Simulation summary

At the HSE level, lead replacing silver (Pb(Ag)) in Y2PdAg intermetallic in Fm-3m (x_Pb = 25%) shows a N(E) within ~0.4 eV of E_F of 0.551 states/eV per atom.
According to HSE, the (10-11) surface of Pt2Ag3 intermetallic in R-3m (d_slab = 9.6 Å) has a N(E) within ~0.2 eV of E_F of 0.338 states/eV per atom.
At the r²SCAN level, Cd5S2Se2Te(010) surface in Cm (d_slab = 4.3 Å) shows a conduction band minimum below the vacuum level of 3.60 eV.
According to GGA-PBEsol, the hafnium iron germanide HfFe4Ge2 in P4_2/mnm has a N(E) within ~0.4 eV of E_F of 0.917 states/eV per atom, a spin polarization near E_F of 0.72 %, a polycrystalline shear modulus in the Voigt-Reuss-Hill approximation of 87.96 GPa, an aggregate Young's modulus Y (VRH) of 230.7 GPa, an elastic tensor component C11 of 271.7 GPa and an elastic tensor component C12 of 176.2 GPa.
At the HSE level, the (110) surface of Nb5Mo4 intermetallic in I4/mmm (d_slab = 6.8 Å) (remark: doubtful: it includes the strain energy of another functional's geometry) shows a surface energy γ of 2.81 J/m^2.
At the WC level, the tantalum vanadium nitride Ta3V2N5 in P-6m2 shows a N(E) within ~0.4 eV of E_F of 0.136 states/eV per atom.
At the r²SCAN level, indium replacing aluminum (In(Al)) (site 3 of 3) in RuAl6 intermetallic in Cmcm (substitution level 1/24) shows a unit-cell parameter a of 7.505 Å, a cell parameter along the b axis of 6.574 Å, a c lattice constant of 8.959 Å, an average distance from the impurity site to the 11 nearest atoms of 2.910 Å and an atomic volume change ΔΩ/Ω_0 of 1.708 %.
At the r²SCAN level, the (100) surface of CoPtNi2 intermetallic in I-4m2 (d_slab = 7.2 Å) shows a magnetic moment per atom of 1.03 μB per atom.
According to SOGGA11, CoAgAl5 intermetallic in Cm has a magnetic moment per atom of 0.07 μB per atom.
According to GGA-PBEsol, the (110) surface of silver bismuth fluoride AgBi2F8 in C2/m (d_slab = 10.5 Å) has a N(E) within ~0.2 eV of E_F of 0.286 states/eV per atom.
According to HSE, a neutral copper-on-magnesium antisite defect (Cu(Mg)) (12-fold site) in Mg2ScCu intermetallic in P4mm (relative to the pure elements, supercell of 32 atoms) (remark: doubtful: it includes the strain energy of another functional's geometry) has a defect formation enthalpy ΔH_f of 0.21 eV.
At the r²SCAN level, nickel replacing mercury (Ni(Hg)) in stannite-type Cu2HgSnTe4 (substitution level 1/4) shows a unit-cell parameter a of 6.185 Å, a c lattice constant of 12.31 Å and an average distance from the impurity site to the 4 nearest atoms of 2.498 Å.